{"formula": "decomposition Al(CH3CH(CH2)CH3)3(a) → Al(CH3CH(CH2)CH3)2(a) + CH3CH(CH2)CH3(a) on pre-covered Al/Ni-terminated NiAl(110), 6.1 Cl nm⁻²", "case": "supercell area of 1.64 nm²", "xc": "harmonic transition-state theory on optB88-vdW//rev-vdW-DF2", "remark": "the same calculation in rev-vdW-DF2 missed its lab check on clean surfaces' barriers; the layer rearranges into a higher form than its reference, and a lower one may exist; an adsorbed state may be short-lived; it may split as it lands; the saddle has no imaginary mode on a rigid slab; the search may have missed a lower arrangement of the layer; the saddle is mainly another motion than the bond's breaking; may be too fast, as any rise to the separated fragments isn't counted", "log10(k_f/s⁻¹) at 200 °C": 7.4, "log10(k_f/s⁻¹) at 300 °C": 8.2, "log10(k_f/s⁻¹) at 400 °C": 8.8}
{"formula": "CH3CH(CH3)OH* → CH3CH(CH2)OH* + H* on Mo(110) precovered with 5.3 I/nm²", "case": "supercell area of 1.12 nm²", "xc": "harmonic transition-state theory on r2SCAN+rVV10//rev-vdW-DF2", "remark": "the same calculation in rev-vdW-DF2 missed its lab check on clean surfaces' barriers; the barrier may be too high, as the path starts above the reactants' lowest state; may be too fast, as any rise to the separated fragments isn't counted", "log10(k_f/s⁻¹) at 200 °C": 0.9, "log10(k_f/s⁻¹) at 300 °C": 2.9, "log10(k_f/s⁻¹) at 400 °C": 4.3, "log10(s_r) at 300 °C, with s_r the reactive sticking coefficient without blocking by the layer": -6.8}
{"formula": "Si2H6* dissociation to SiH3SiH2* and H* on C6H6-precovered (1.7 nm⁻²), Si-terminated C54-TiSi2(111)", "case": "supercell area of 1.82 nm²", "xc": "harmonic transition-state theory on optB88-vdW//rev-vdW-DF2", "remark": "the same calculation in rev-vdW-DF2 missed its lab check on clean surfaces' barriers; an adsorbed state may be short-lived; it may split as it lands", "log10(k_f/s⁻¹) at 200 °C": 11.6, "log10(k_f/s⁻¹) at 300 °C": 11.8, "log10(k_f/s⁻¹) at 400 °C": 11.9}
{"formula": "the reaction CH3CH(CH3)OH* → CH3CH(CH2)OH* + H* on Ir(111) precovered with 1.9 hfac per nm²", "case": "1.61 nm² cell, hfac: hexafluoroacetylacetonate", "xc": "harmonic transition-state theory on r2SCAN+rVV10//rev-vdW-DF2", "remark": "the same calculation in rev-vdW-DF2 missed its lab check on clean surfaces' barriers; may be too fast, as any rise to the separated fragments isn't counted", "log10(k_f/s⁻¹) at 200 °C": 7.9, "log10(k_f/s⁻¹) at 300 °C": 8.7, "log10(k_f/s⁻¹) at 400 °C": 9.4}